Simulation summary

formula	symmetry	case	method	volume [Å³/atom]
Y2Cr3Sn5	Pmma	-	r²SCAN	23
CaAl2TaS6	P1	-	r²SCAN	23
Ni2Co2SeS7	P1	-	r²SCAN	15
BaCoInO4	Pc	-	r2SCAN+U	14
YMn2Si2	I4/mmm	-	r²SCAN	16
Be2GeON2	Cmc2_1	-	r²SCAN	8
Na4Mn3SiO7	P3	-	r2SCAN+U	15
cubic langbeinite Tl2Mn2(SO4)3	-	-	r2SCAN+U+rVV10	14
Ba3Al2N4	Pnma	-	r²SCAN	18
MnRu	Pm-3m	-	r²SCAN	13
NbIn5	Cmcm	no spin	r²SCAN	25
LiCa3RuO6	R-3c	-	HSE	12
LiMnOs3	P2_12_12_1	-	r²SCAN	14
RuWO4N	Pccn	-	r2SCAN+rVV10	11
Ta3Nb3Ir22	R3	-	r²SCAN	15
HfTi4N	C2/c	-	r²SCAN	16
CaAgBi2	P4/nmm	no spin	r²SCAN	27
Fe2P3O10Cl	Pmn2_1	-	r²SCAN	14
NaLiHgGe	P-1	-	r2SCAN+rVV10	24
AlIBr2	P3112	-	r²SCAN	29
BaSrGa2Se5	C2/c	-	r²SCAN	32
ZrW	P321	-	r²SCAN	20
CrMn4C2	C2/c	-	r²SCAN	10
MnTi2O6	I4_1md	-	r2SCAN+U	10